DFT results

Task: estimate the r²SCAN+rVV10 result for wurtzite AlN co-doped with 25% Mg and 25% Zr on the cation sublattice, with the dopants filling adjacent basal planes one after another (stress-free, Al24Mg12Zr12N48 cell) (remark: this method missed its lab check).
Answer: basal-plane high-frequency permittivity ε_∞,11, 3 ∥ c 5.33 and optical dielectric constant along the c-axis 5.29

Task: estimate the r2SCAN result for In-doped wurtzite GaN with In on 8.33% of cation sites ((0001) film at +2% biaxial strain, one quasi-random Ga44In4N48 cell) (remark: the same calculation in r2SCAN+rVV10 missed its lab check).
Answer: basal-plane high-frequency permittivity ε_∞,11, 3 ∥ c 5.74 and optical dielectric constant along the c-axis 5.75

Q: What does PBEsol give for B-doped wurtzite Al0.75Sc0.25N with B on 2.08% of cation sites (stress-free, one quasi-random Al35Sc12BN48 cell) (remark: the same calculation in r2SCAN+rVV10 missed its lab check)?
A: The basal-plane high-frequency permittivity ε_∞,11, 3 ∥ c is 5.24 and the optical dielectric constant along the c-axis is 5.52.

Task: estimate the PBEsol result for wurtzite Al0.67Sc0.33N co-doped with Ca (4.17% of cation sites) and Si (4.17% of cation sites) (stress-free, one quasi-random Al28Sc16Si2Ca2N48 cell) (remark: the same calculation in r2SCAN+rVV10 missed its lab check).
Answer: basal-plane high-frequency permittivity ε_∞,11, 3 ∥ c 5.47 and optical dielectric constant along the c-axis 5.74

Task: estimate the r²SCAN+rVV10 result for Be-doped wurtzite Zn0.67Mg0.33O with Be on 8.33% of cation sites (stress-free, one quasi-random Zn28Mg16Be4O48 cell) (remark: this method missed its lab check).
Answer: basal-plane high-frequency permittivity ε_∞,11, 3 ∥ c 3.56 and optical dielectric constant along the c-axis 3.63

Q: What does HSE06 give for wurtzite GaN co-doped with Ca (16.7% of cation sites) and Si (16.7% of cation sites) (stress-free, one quasi-random Ga32Ca8Si8N48 cell) (remark: the same calculation in r2SCAN+rVV10 missed its lab check)?
A: The basal-plane high-frequency permittivity ε_∞,11, 3 ∥ c is 5.01 and the optical dielectric constant along the c-axis is 5.09.

Task: estimate the r²SCAN+rVV10 result for Lu-doped wurtzite GaN with Lu on 16.7% of cation sites ((0001) film at 0% biaxial strain, one quasi-random Ga40Lu8N48 cell) (remark: this method missed its lab check).
Answer: basal-plane high-frequency permittivity ε_∞,11, 3 ∥ c 5.64 and optical dielectric constant along the c-axis 5.78

Q: What does r²SCAN+rVV10 give for wurtzite AlN with 8.33% B on the cation sublattice, the B atoms occupying only every other basal plane (stress-free, Al44B4N48 cell) (remark: this method missed its lab check)?
A: The basal-plane high-frequency permittivity ε_∞,11, 3 ∥ c is 4.27 and the optical dielectric constant along the c-axis is 4.44.

Task: estimate the HSE06 result for wurtzite GaN with Zn on 8.33% of the cation sites and Nb on 4.17% of the cation sites (stress-free, one quasi-random Ga42Zn4Nb2N48 cell) (remark: the same calculation in r2SCAN+rVV10 missed its lab check).
Answer: basal-plane high-frequency permittivity ε_∞,11, 3 ∥ c 5.29 and optical dielectric constant along the c-axis 5.44

Q: What does r²SCAN+rVV10 give for wurtzite AlN co-doped with Sr (12.5% of cation sites) and Ge (12.5% of cation sites) (stress-free, one quasi-random Al36Sr6Ge6N48 cell) (remark: this method missed its lab check)?
A: The basal-plane high-frequency permittivity ε_∞,11, 3 ∥ c is 4.75 and the optical dielectric constant along the c-axis is 4.83.

Q: What does r2SCAN give for Y-doped wurtzite GaN with Y on 8.33% of cation sites ((0001) film at 0% biaxial strain, one quasi-random Ga44Y4N48 cell) (remark: the same calculation in r2SCAN+rVV10 missed its lab check)?
A: The basal-plane high-frequency permittivity ε_∞,11, 3 ∥ c is 5.58 and the optical dielectric constant along the c-axis is 5.72.

Task: estimate the r²SCAN+rVV10 result for Sc-doped wurtzite AlN with Sc on 50% of cation sites ((0001) film at +1% biaxial strain, one quasi-random Al24Sc24N48 cell) (remark: this method missed its lab check).
Answer: basal-plane high-frequency permittivity ε_∞,11, 3 ∥ c 5.41 and optical dielectric constant along the c-axis 5.84